Simulation summary

Rb3PrPm2O6 (C2/m) | r²SCAN shifted to the HSE06 gap | refractive index at long wavelengths: 1.86 | electronic permittivity: 3.44 | refractive index at 589 nm: 1.89 | birefringence at long wavelengths: 0.081 | birefringence at 589 nm: 0.087 | Abbe number: 36
YScOSe2 (P4/nmm) | r²SCAN shifted to the HSE06 gap | refractive index at long wavelengths: 2.68 | electronic permittivity: 7.19 | refractive index at 589 nm: 2.94 | birefringence at long wavelengths: 0.125 | birefringence at 589 nm: 0.255 | onset of direct absorption at 1 per μm: 1.62 eV
CsK2Ca2Cl7 (I4/mmm) | r²SCAN+rVV10 shifted to the HSE06 gap | refractive index at long wavelengths: 1.61 | electronic permittivity: 2.59 | refractive index at 589 nm: 1.63 | birefringence at long wavelengths: 0.004 | birefringence at 589 nm: 0.004 | Abbe number: 46
LiBiCdF6 (P-31c) | r²SCAN shifted to the HSE06 gap | refractive index at long wavelengths: 1.63 | electronic permittivity: 2.66 | refractive index at 589 nm: 1.65 | birefringence at long wavelengths: 0.004 | birefringence at 589 nm: 0.003 | Abbe number: 42
InGaSe3 (P21/m) | r²SCAN+rVV10 shifted to the HSE06 gap | refractive index at long wavelengths: 2.72 | electronic permittivity: 7.40 | refractive index at 589 nm: 3.06 | birefringence at long wavelengths: 0.157 | birefringence at 589 nm: 0.169 | onset of direct absorption at 1 per μm: 2.31 eV
Na2Li2PdO4 (C2/m) | r²SCAN shifted to the HSE06 gap | refractive index at long wavelengths: 2.16 | electronic permittivity: 4.66 | refractive index at 589 nm: 2.30 | birefringence at long wavelengths: 0.228 | birefringence at 589 nm: 0.266 | Abbe number: 10
C6H18N4O4 (P21/c) | r²SCAN+rVV10 shifted to the HSE06 gap | refractive index at long wavelengths: 1.57 | electronic permittivity: 2.45 | refractive index at 589 nm: 1.58 | birefringence at long wavelengths: 0.077 | birefringence at 589 nm: 0.081 | Abbe number: 61
FrIF6 (R-3) | r²SCAN shifted to the HSE06 gap | refractive index at long wavelengths: 1.65 | electronic permittivity: 2.73 | refractive index at 589 nm: 1.68 | birefringence at long wavelengths: 0.008 | birefringence at 589 nm: 0.006 | Abbe number: 27